First-principles data

crystal & system & functional & remark & WF of the uncoated surface [eV] \\
\hline
adsorbate-free Cu(111) surface & ordered monolayer of the thiol C12H10S (R-SH → RS* + ½ H2, R = biphenyl-4-yl), molecular coverage 5.21 nm⁻², 2 per periodic cell & rev-vdW-DF2 & not checked against measurements & 5.08 \\
bare Mo(110) & ordered monolayer of the thiol C18H38S (R-SH → RS* + ½ H2, R = octadecyl), 3.58 molecules per nm², 1 per cell & optB88-vdW on rev-vdW-DF2 geometries & not checked against measurements; noisy by about 0.05 eV & 4.85 \\